| formula | space group | system | theory | conduction band minimum below the vacuum level [eV] |
|---|---|---|---|---|
| Ba2Ca2BiSbS | I4mm | (112) surface, ending in half a plane of Ca over Ba and Bi, from the bulk band edges | r2SCAN+rVV10 | 2.00 |